Q: What does r2SCAN give for an In atom (bonded to 6 O at 2.12 to 2.46 Å) in amorphous InGaZnO4 cooled from the melt at 270 K/ps (defect-free, quenched sample 6) (remark: such values missed their lab check, which had only other elements; a learned potential made the glass)?
A: The quadrupole coupling C_Q of ¹¹⁵In is 225 MHz and the field-gradient asymmetry η is 0.37.